First-principles data

When Sc4AgNi2Zn [R-3m] is calculated with r2SCAN meta-GGA, the electronic DOS in a window of about ±0.2 eV centered on the Fermi energy is 0.692 states/eV per atom.

We ran LAK on NbMo3CN3 [Amm2] and found that its electronic DOS in a window of about ±0.2 eV centered on the Fermi energy is 0.341 states/eV per atom.

We ran r2SCAN meta-GGA on Ti3HfGe4 [Pmmm] (shear strain of +1.12% between the [100] and [010] directions) and found that its electronic DOS in a window of about ±0.2 eV centered on the Fermi energy is 0.431 states/eV per atom, its E_strained − E_unstrained is 0.158 meV/atom and its shear stress is 0.291 GPa.

When Pb2Ge3C [Cm] (at 2 GPa) is calculated with DFT (PBEsol), the electronic DOS in a window of about ±0.2 eV centered on the Fermi energy is 0.142 states/eV per atom.

When Te3As4 [R-3m] (-2.4% biaxial strain parallel to (0001)) is calculated with HSE06+D3(BJ) (remark: doubtful: the k-mesh, or the interpolation on it, may be too coarse), the electronic DOS in a window of about ±0.2 eV centered on the Fermi energy is 0.105 states/eV per atom.

We ran r2SCAN meta-GGA on PdAg9 [P4/m] and found that its electronic DOS in a window of about ±0.2 eV centered on the Fermi energy is 0.241 states/eV per atom.

When Cs2TlGaCl6 [P4/mmm] (on the lattice of Cs2TlInCl6) is calculated with LAK, the electronic DOS in a window of about ±0.2 eV centered on the Fermi energy is 0.159 states/eV per atom.

When Bi4CuAu4 [I-42m] is calculated with DFT (PBEsol), the electronic DOS in a window of about ±0.2 eV centered on the Fermi energy is 0.467 states/eV per atom.